DFT results

compound & symmetry & method & electron effective mass [mₑ] \\
\hline
DyTmAg$_2$Te$_4$ (dysprosium thulium silver telluride) & Cmm2 & r²SCAN+rVV10 & 0.59 \\
Cs11Tl6Cl29 & C2/m & r²SCAN+rVV10 & 0.79 \\